Co_Si substitutional defect at the (114) symmetric [1-10]-tilt grain boundary in C11b MoSi2, most stable site, one solute atom per 0.81 nm² by DFT (r2SCAN) -> distance between the cobalt solute and its closest silicon neighbor 2.13 Å, distance between the cobalt solute and its closest molybdenum neighbor 2.57 Å, net atomic charge of the Co solute (Bader) -0.91 e, Hirshfeld magnetic moment on the Co solute atom 0.00 μB, Voronoi polyhedral volume of the Co solute atom 12.0 Å3